Computed values

SrAuCuGe2 (space group I-4m2) / PET-OMat-S (machine-learned potential) / lowest zone-center optical phonon frequency (negative if imaginary): 23.49 1/cm